Computed values

tetragonal Pd₂NiAu(110) (P4/mmm), film thickness 7.9 Å
functional: PBEsol
γ_surf: 1.8 J m⁻²

tetragonal YPd₅Al₂(100) (I4/mmm), film thickness 8.2 Å
functional: r2SCAN
γ_surf: 1.6 J m⁻²

rhombohedral InAl₂BAs₄(11-20) (R3m), film thickness 7.9 Å
functional: HSE12
remark: doubtful: it includes the strain energy of another functional's geometry
γ_surf: 0.5 J m⁻²

L12 Pt₃In(111) (Pm-3m), film thickness 6.9 Å
functional: PBEsol
γ_surf: 1.5 J m⁻²

tetragonal BeAg₂SnS₄(100) (I-42m), film thickness 7.9 Å
functional: HISS
remark: doubtful: it includes the strain energy of another functional's geometry
γ_surf: 0.8 J m⁻²

tetragonal HfVAu₄(101) (P4/mmm), film thickness 6.4 Å
functional: PET-OMat-S (machine-learned potential)
γ_surf: 1.5 J m⁻²

orthorhombic Cd₂HgO₃(010) (Imm2), film thickness 16.2 Å
functional: LDA
remark: doubtful: it includes the strain energy of another functional's geometry
γ_surf: 0.9 J m⁻²

orthorhombic Sr₃MgIn(001) (Cmcm), film thickness 11.5 Å
functional: TM
remark: doubtful: it includes the strain energy of another functional's geometry
γ_surf: 0.6 J m⁻²

BaPt2Al2 (P4/nmm), (100) surface, 6.6 Å film
functional: r2SCAN+SOC
γ_surf: 0.9 J m⁻²

tetragonal Pb₄SnSSe₄(100) (I4/m), film thickness 19.1 Å
functional: r2SCAN
γ_surf: 0.3 J m⁻²

hexagonal Y₂Pt₃Cu(10-10) (P6₃/mmc), film thickness 4.7 Å
functional: r2SCAN
γ_surf: 1.6 J m⁻²

tetragonal Ti₄CuZn(110) (P4/mmm), film thickness 10.3 Å
functional: MACE-MPA-0 (machine-learned potential)
γ_surf: 1.6 J m⁻²

rhombohedral Ni₃CuAl₃(11-20) (R3m), film thickness 6.7 Å
functional: PET-OMat-S (machine-learned potential)
γ_surf: 1.4 J m⁻²

trigonal CsHgBiF₆(11-20) (P312), film thickness 6.2 Å
functional: HSE12+SOC
remark: doubtful: it includes the strain energy of another functional's geometry
γ_surf: 0.1 J m⁻²

wolframite-type GaTaO₄(010), film thickness 16.7 Å
functional: HISS+SOC
remark: doubtful: it includes the strain energy of another functional's geometry
γ_surf: 1.5 J m⁻²

rhombohedral AuBi₂Sb(11-20) (R-3m), film thickness 10.7 Å
functional: LDA
remark: doubtful: it includes the strain energy of another functional's geometry
γ_surf: 0.7 J m⁻²

tetragonal MgZrNi₂Bi₂(110) (I-42d), film thickness 8.7 Å
functional: PBEsol
γ_surf: 1.3 J m⁻²

tetragonal WIr(110) (P4/mmm), film thickness 11.7 Å
functional: PET-OMat-S (machine-learned potential)
γ_surf: 3.3 J m⁻²

Pd5Au (C2/m), (100) surface, 6.8 Å film
functional: EAM (force field)
γ_surf: 1.4 J m⁻²

orthorhombic CaMg₂Rh(010) (Pnma), film thickness 3.9 Å
functional: HSE06
remark: doubtful: it includes the strain energy of another functional's geometry
γ_surf: 0.8 J m⁻²

Pt2PdGe4 (R-3m), (10-11) surface, 10.2 Å film
functional: HISS
remark: doubtful: it includes the strain energy of another functional's geometry
γ_surf: 0.8 J m⁻²

orthorhombic Ti₃ZnAl(001) (Cmcm), film thickness 7.8 Å
functional: PET-OMat-S (machine-learned potential)
γ_surf: 1.7 J m⁻²

NaFeGe₂O₆ pyroxene(001), film thickness 10.5 Å
functional: HSE06
remark: not the ground state
γ_surf: 1.1 J m⁻²

Ru5Pt2 (Immm), (010) surface, 9.5 Å film
functional: r2SCAN
γ_surf: 2.9 J m⁻²